DFT results

crystal	case	method	remark	E_f(E_F,electrode) relative to molecular F2 and molecular O2 [eV]
substitutional F at the O site in an amorphous HfO2 stack between TiN(001) electrodes with 5.2 extra O/nm²	1.9 Å from the outermost atomic plane of the electrode at interface 1, coordinated by 1 Hf and 1 Ti, 8.6×10¹³ cm⁻²	LAK	one site in one model; not checked against measurements	-1.02